DFT results

- RuNi3Cu4 [P-4m2]: DFT (LDA) (remark: doubtful) elastic constant C44 124.2 GPa, Poisson's ratio (Hill average) 0.344, longitudinal speed of sound in a polycrystal 5.784 km/s, transverse speed of sound in a polycrystal 2.821 km/s, elastic Debye temperature 425.8 K
- SrSc2FeO6 [R-3]: DFT-r2SCAN magnetic moment 0.20 μB per atom
- BaSnCl4 [P4/mmm]: DFT-PBEsol lowest optical phonon at the zone centre (negative if imaginary) -46.19 cm⁻¹, mean electronic relative permittivity 4.097, long-wavelength refractive index (mean over directions) 2.024, birefringence (extraordinary less ordinary index) -0.059
- Ag2SrSnSe4 [I-42m]: WC volume 26.4 Å³ per atom
- Pb2SbTe2Se [Pm]: rVV10 calculated band gap 0.00 eV
- Ag2Cu3CoSn2 [Pm], at 8 GPa: DFT-r2SCAN density of states within about 0.2 eV of the Fermi level 0.453 states/eV per atom
- BaCr2GaO8 [P-3], no spin: DFT-r2SCAN volume 14.0 Å³ per atom
- CuFeBr2I2 [P1]: DFT-r2SCAN magnetic moment 0.00 μB per atom
- Ta3Cu4 [I4/mmm]: MACE-MPA-0 (machine-learned potential) volume 14.7 Å³ per atom
- TaPtCoZn [F-43m]: DFT-PBEsol (remark: not the ground state) formation energy -0.33 eV per atom
- AlB2As3 [P63mc]: DFT-r2SCAN median energy of the optical transitions 5.234 eV
- Pt2Si3 [P-3m1]: DFT-PBEsol density of states within about 0.2 eV of the Fermi level 0.432 states/eV per atom
- Cu6Hf2TaAs6 [P-31m], (11-20) biaxial strain, ε = +1.5%: DFT-PBEsol density of states within about 0.4 eV of the Fermi level 0.362 states/eV per atom, energy relative to the unstrained cell 3.733 meV/atom, mean in-plane stress, positive in tension 2.482 GPa
- Rb2CrCl2Br2 [I4/mmm], spins antiparallel between neighbouring (110) planes: HSEsol magnetic moment 0.00 μB per atom
- Mo4Pd4AgAu3 [C2]: DFT-PBEsol volume 15.3 Å³ per atom
- Cr4Al11 [P-1], uniaxially strained by +3.6% along [100]: DFT-PBEsol density of states within about 0.4 eV of the Fermi level 0.549 states/eV per atom, spin polarisation near the Fermi level -26.70 %, largest spin moment on one atom 1.605 μB, energy relative to the unstrained cell 9.828 meV/atom, uniaxial stress, positive in tension 6.162 GPa